formula	symmetry	functional	electronic density of states at the Fermi level N(E_F) [per eV per atom]
Sc4SbPSe2	P2/m	r2SCAN	0.46
PrPdCd	P-62m	r2SCAN	0.68
monoclinic Ti4CN	P21/c	r2SCAN	0.53
orthorhombic Ce	Cmcm	r2SCAN	2.09
LaPt3Ge	Cmcm	r2SCAN	0.45
antiperovskite La3InO	-	r2SCAN+rVV10	0.52
cubic HfPdCuZn	F-43m	r2SCAN	0.56
Sc5TiRh6	Cmmm	r2SCAN	0.51